Calculated properties

- AsPTaV (Imm2, No. 44): DFT (LDA) electronic density of states near the Fermi level (within about 0.2 eV) 0.205 states/eV per atom, Fermi-surface average of v_F 2.785 10⁵ m/s